| crystal | space group | system | theory | remark | result |
|---|---|---|---|---|---|
| Hf2PtGe | P21/m | with the lattice vectors of Hf2CoGe | DFT-r2SCAN | - | average DOS within approximately ±0.2 eV of the Fermi level 0.528 states/eV per atom |
| TiMoCo4Ag2 | P-4m2 | - | DFT (LDA) | - | average DOS within approximately ±0.2 eV of the Fermi level 0.518 states/eV per atom |
| Pd8Te | I4/mmm | +0.75% strain applied along the [110] axis | MACE-MPA-0 (machine-learned potential) | - | strain energy 0.117 meV per atom; uniaxial stress (tension positive) 0.318 GPa |
| Sc2CoAl4Ge2 | I4/mmm | -1.2% equibiaxial strain in (100) | DFT-PBEsol | - | average DOS within approximately ±0.2 eV of the Fermi level 0.268 states/eV per atom; strain energy 3.584 meV per atom; average of the two in-plane principal stresses (tension taken as positive) -2.989 GPa |
| La2GeCl2 | R-3m | +2.4% equibiaxial strain in (0001) | rSCAN | - | computed band gap 0.77 eV |
| FeCoNi6 | Cmcm | +0.5% equibiaxial strain in (010) | MEAM (force field) | - | strain energy 0.398 meV per atom; average of the two in-plane principal stresses (tension taken as positive) 1.140 GPa |
| TlInSn2Bi2 | P1 | - | DFT-PBEsol | - | energy relative to the ordered Pm structure -1.748 meV per atom |
| BaSr4Mg4 | I4/mmm | - | SevenNet-l3i5 (machine-learned potential) | doubtful: it relaxed to a cell whose proportions differ from the given one's by over 8% | VRH shear modulus G 6.18 GPa; Young's modulus E in the Hill approximation 16.38 GPa; single-crystal elastic constant C11 17.72 GPa; single-crystal elastic constant C12 13.99 GPa; single-crystal elastic constant C13 14.20 GPa; single-crystal elastic constant C33 22.08 GPa |